Crystal & Space group & Case & Functional & Remark & Result \\
\hline
4H-SiC & P6$_{3}$mc & Au interstitial (Au$_{i}$), most favourable atomic arrangement for each defect charge & r²SCAN & not checked against measurements & lowest principal value of the elastic dipole (positive if it expands the crystal) (charge +2, Fermi level at the valence band top) 20.6 eV; middle principal value of the elastic dipole (positive if it expands the crystal) (charge +2, Fermi level at the valence band top) 26.5 eV; highest principal value of the elastic dipole (positive if it expands the crystal) (charge +2, Fermi level at the valence band top) 28.5 eV \\
CH2NH adsorbed on Ru/Si-terminated CsCl-type RuSi(110) & - & - & r2SCAN+rVV10//rev-vdW-DF2 & the same calculation in rev-vdW-DF2 missed its lab check & adsorption energy (negative if bound) -1.39 eV; formation energy (against CH4(g), NH3(g) and H2(g)) 1.29 eV \\
the aqueous cleavage of the Si-O bond of Si(OH)2-O in the ring Si(OH)2O(SiH2O)3 (a cluster model of SiO2) by H3PO4 & - & 3 further explicit waters, etchant at 1 mol/L, associative path & LC-ωPBE-D3(BJ)/SMD//B3LYP-D4 & this method missed its lab check; the change with temperature is unreliable & log10 of the Eyring rate per bond in s⁻¹ (80 °C, 1 mol/L of etchant) 0.9; log10 of the Eyring rate per bond in s⁻¹ (160 °C, 1 mol/L of etchant) 0.9 \\
2H-WSe$_{2}$ & P6$_{3}$/mmc & P substitutional on Se (PSe) & DD-RSH-CAM & - & distance from the P atom to its nearest neighbour, W (charge 0) 2.39 Å; displacement of the P atom from the lattice site (charge 0) 0.10 Å \\
BN(CH$_{3}$)$_{2}$_ads on molybdenum (111) & - & - & rev-vdW-DF2 & - & shortest bond from adsorbate B to surface Mo 2.28 Å; shortest bond from adsorbate N to surface Mo 2.31 Å; B-N bond length within the adsorbate 1.49 Å; longest N-C bond length within the adsorbate 1.48 Å \\
amorphous Ga-Zn-O with Ga:Zn = 1:1 & - & Zn atom (neighbours O at 1.89, 1.95, 1.95 and 2.11 Å; nearest metal Zn at 2.81 Å; 2.24 Å from the defect) at an O vacancy (charge +2; the missing O was bonded to 1 Ga and 3 Zn; nearest metals Ga at 2.1 Å, Zn at 2.2 Å, Zn at 2.2 Å, Zn at 2.2 Å and Ga at 3.0 Å) & r²SCAN & not checked against measurements; a learned potential made the glass; includes a lasting rearrangement of the glass; without the cell's charged background, about 0.2 eV higher per unit of positive charge; with the core hole its sign may differ & initial-state Zn 1s binding-energy shift (relative to its element's mean in the defect-free film) 0.16 eV; initial-state Zn 1s binding-energy shift (relative to the same atom without the defect) 0.42 eV \\
substitutional Cl on one S site with an adjacent S vacancy on the opposite side of free-standing monolayer 2H-WS$_{2}$ & - & - & HSE06 & not checked against measurements & formation energy when neutral (from Cl2 gas and α-S) 4.23 eV \\
CuAl$_{2}$ & I4/mcm & V_Cu–C complex, C coordination: 5 Al, incl. E$_{f}$(V_Cu) vs. elemental Cu, C source: CH$_{4}$, H$_{2}$ released & r²SCAN & not checked against measurements & solution energy (without zero-point energy) 3.22 eV; solution energy (with zero-point energy) 2.65 eV \\
gas-phase dissociative ionization e⁻ + InMe(SH) → InMe + SH⁺ + 2 e⁻ & - & - & CCSD(T)//ωB97X-D3(BJ) & not checked against measurements & thermochemical threshold energy at 0 K 12.10 eV \\
gas-phase reaction GaMe2(NHMe) → GaMe2 + NHMe & - & - & a collision-limit estimate on CCSD(T)//PBE0-D3(BJ) & not checked against measurements & log10 of an upper bound on the high-pressure rate constant in s⁻¹ (200 °C) -21.7; log10 of an upper bound on the high-pressure rate constant in s⁻¹ (300 °C) -14.6; log10 of an upper bound on the high-pressure rate constant in s⁻¹ (400 °C) -9.6 \\
zinc-blende GaAs & - & N interstitial (N$_{i}$), charge 0, spin 1/2, about C2v symmetry, nucleus: As with 1 N at 1.78 Å and 2 Ga at 2.41 Å, with the most spin & HSE06 & the isotropic part lacks core polarization; in a test radical the isotropic part was over 25% off the all-electron value & isotropic ⁷⁵As hyperfine coupling a 105 MHz; axial ⁷⁵As hyperfine coupling b (A∥ = a + 2b) 228 MHz \\
WSi2 & I4/mmm & off-center N on W's site & r²SCAN & - & relaxation volume (225-site supercell) 0.5 Å³; distance from the defect atom to the nearest Si atom 1.72 Å; displacement of the N defect atom from the center of its site 1.23 Å; Bader charge of the N defect atom -2.44 e \\